Calculations on a (001)-oriented surface of pyrite-type SiN₂ (film 11.1 angstroms in thickness) with PET-OMat-S (machine-learned potential) yield a surface energy σ of 2.06 J/m².
With PBEsol, we obtain for the (010) surface of LaRu2B2 (Fddd) (4.5 Å film) a surface energy σ of 1.98 J/m².
Calculations on a (001)-oriented surface of La₂CrO₆ (C2/c) (film 16.0 angstroms in thickness) with BEEF-vdW (remark: doubtful: it includes the strain energy of another functional's geometry) yield a surface energy σ of 0.64 J/m².
Calculations on a (110)-oriented surface of Ca₂La₃Ir₂ (C2/m) (film 3.7 angstroms in thickness) with PBEsol yield a surface energy σ of 0.87 J/m².
With SevenNet-0 (machine-learned potential), we obtain for the (0001) surface of Mg2CoSn (P63/mmc) (8.6 Å film) a surface energy σ of 0.74 J/m².
Calculations on a (112̄0)-oriented surface of InAu₂Sb (R3̄m) (film 10.4 angstroms in thickness) with PET-MAD-S 1.6 (machine-learned potential) yield a surface energy σ of 0.61 J/m².
With SevenNet-0 (machine-learned potential), we obtain for a (001)-oriented surface of Te (Pm3̄m) (film 9.5 angstroms in thickness) (remark: doubtful: the cells may differ in a second way, such as a distortion that only some of them made, so their differences needn't come from the stated change) a surface energy σ of 0.07 J/m².
Calculations on a (010)-oriented surface of Cs₂LiSb (Cmcm) (film 13.1 angstroms in thickness) with HISS (remark: doubtful: it includes the strain energy of another functional's geometry) yield a surface energy σ of 0.43 J/m².
With HSE06, we obtain for a (001)-oriented surface of RhCu (I4₁/amd) (film 11.1 angstroms in thickness) (remark: doubtful: it includes the strain energy of another functional's geometry) a surface energy σ of 2.13 J/m².
Calculations on the (110) surface of Zr3ZnO (Cmcm) (6.5 Å film) with HSE06 (remark: doubtful: it includes the strain energy of another functional's geometry) yield a surface energy σ of 1.93 J/m².
Calculations on a (100)-oriented surface of ZrS (P4/nmm) (film 16.1 angstroms in thickness) with r2SCAN+SOC yield a surface energy σ of 1.26 J/m².
With r2SCAN+SOC, we obtain for a (101̄0)-oriented surface of Hf₂ZrC₂N (P3̄m1) (film 8.4 angstroms in thickness) (remark: doubtful: it includes the strain energy of another functional's geometry) a surface energy σ of 3.97 J/m².
With HSE06, we obtain for a (010)-oriented surface of Mg₄La₂IrRh (Amm2) (film 6.2 angstroms in thickness) (remark: doubtful: it includes the strain energy of another functional's geometry) a surface energy σ of 0.96 J/m².
With BLYP, we obtain for a (100)-oriented surface of TaPt₂Ni (Pmmn) (film 11.0 angstroms in thickness) (remark: doubtful: it includes the strain energy of another functional's geometry) a surface energy σ of 1.49 J/m².
Calculations on the (100) surface of MgY2Se3 (I4/mmm) (7.9 Å film) with r2SCAN yield a surface energy σ of 0.94 J/m².
With r2SCAN+SOC, we obtain for a (100)-oriented surface of HfAu₅ (C2/m) (film 13.2 angstroms in thickness) (remark: doubtful: it includes the strain energy of another functional's geometry) a surface energy σ of 1.17 J/m².